{"compound": "monoclinic CuLiO", "space_group": "C2/c, monoclinic", "system": "at 2.5 gigapascals", "method": "r2SCAN", "crystal density [g/cc]": 4.407, "average nearest-neighbor distance ⟨dNN⟩ [Å]": 1.843, "average nearest-neighbor distance at the 2-coordinate Li site [Å]": 1.871}
{"compound": "monoclinic ZrGeSi₂O₈", "space_group": "C2/m, monoclinic", "system": "(001) plane strained biaxially by +0.8%", "method": "PBEsol", "harmonic mean of the directional hole effective masses [m_e]": 1.498, "elastic strain energy [meV atom⁻¹]": 1.445, "mean in-plane stress σ∥ (positive = tensile) [GPa]": 3.164}
{"compound": "monoclinic ZnCdP₂S₆", "space_group": "C2, monoclinic", "system": "(001) plane strained biaxially by +2%", "method": "PBE+D3(BJ)", "remark": "doubtful", "harmonic mean of the directional hole effective masses [m_e]": 0.893}
{"compound": "orthorhombic In₃BiSe₂Te₄", "space_group": "Imm2, orthorhombic", "method": "PET-OMAD-S (machine-learned potential)", "remark": "without LO-TO splitting", "highest optical phonon frequency at Γ [cm-1]": 136}
{"compound": "cubic Ru₂BaSrO₆", "space_group": "Fm-3m, cubic", "system": "at 8 gigapascals", "method": "PBEsol", "remark": "doubtful", "DOS near EF (about ±0.2 eV) [states/eV per atom]": 0.616}
{"compound": "8H-SiC", "space_group": "P63mc", "system": "+2% biaxial strain in the (0001) plane", "method": "PBEsol", "perpendicular strain ε⊥ along the (0001) normal [%]": -0.412}
{"compound": "tetragonal Co₈MoNb₃", "space_group": "P-4m2, tetragonal", "system": "at 3 gigapascals", "method": "PBE", "relative change in volume ΔV/V0 [%]": -1.321}
{"compound": "tetragonal Nb₂SnBaO₆", "space_group": "P4/mmm, tetragonal", "method": "MACE-MPA-0 (machine-learned potential)", "G_Hill [GPa]": 49.25, "E_Hill [GPa]": 135.1, "c11 [GPa]": 298.4, "c12 [GPa]": 116.1, "c13 [GPa]": 120.0, "c33 [GPa]": 267.6}